HSEsol run on matlockite-type BaFI (P4/nmm) finished: calculated width of the largest electronic gap close to EF = 4.963 eV, calculated HOMO-LUMO gap = 4.963 eV
MACE-MPA-0 (machine-learned potential) run on TaV2Ge6 (C222) finished: wavenumber of the lowest-lying optical phonon at the Brillouin zone centre (negative if imaginary) = 102.7 cm-1